When Zr$_6$Ga$_2$B in P$\bar{6}$2m is calculated with r²SCAN, the average Bader charge of Zr is 0.92 e, the average Bader charge of Ga is -1.69 e and the average Bader charge of B is -2.11 e.